First-principles data

r²SCAN gives MgCoNi in Amm2 (remark: 40% if the elements aren't told apart) a largest {hkl} Wulff area fraction of 27 %.

HSE06 with spin-orbit coupling where it matters, at 300 K gives Ba2SrUO6 in No. 225 an electron density-of-states effective mass (HSE06) of 40.88 m0.